DFT results

Formula & Space group & Case & Method & Remark & Result \\
\hline
NbPtSe3Te & Cm, no. 8 & - & HSE06+D3(BJ) & doubtful: it includes the strain energy of another functional's geometry & ΔEf -0.52 eV per atom \\
Hf2TlN & R3m, no. 160 & - & MACE-MPA-0 (machine-learned potential) & - & elastic modulus C44 50.09 GPa; Hill-averaged Poisson ratio 0.299; polycrystalline longitudinal sound velocity 3.874 km s⁻¹; transverse elastic wave velocity in the polycrystal 2.075 km s⁻¹; ΘD (elastic) 268.3 K \\
TiFe3Ga2 & P4/mmm, no. 123 & - & PET-OMat-S (machine-learned potential) & - & lowest optical phonon frequency at Γ (imaginary shown as negative) 115.0 cm-1 \\
La6SiC2I6 & C2/m, no. 12 & - & HSE12 & - & calculated band-gap energy 1.05 eV \\
IrCo6Pt & P-6m2 & - & DFT (PBEsol) & - & calculated band-gap energy 0.00 eV \\
Ba2AuAg3Ge4 & P-4m2, no. 115 & at 3 gigapascals & r2SCAN meta-GGA & - & length of lattice vector a 4.554 Å; c-axis lattice parameter 10.66 Å; mass density 8.158 g/cm^3; mean nearest-neighbour distance 2.803 Å; minimum distance from Au to its nearest neighbors 2.646 Å; maximum first-shell bond length around gold 2.646 Å \\
CuTa2Sb3 & P-4m2, no. 115 & - & WC & - & average DOS within approximately ±0.2 eV of the Fermi level 0.546 states/eV per atom \\
TiW2CrN2 & P4mm, no. 99 & - & MACE-MPA-0 (machine-learned potential) & - & ΔEf -0.68 eV per atom \\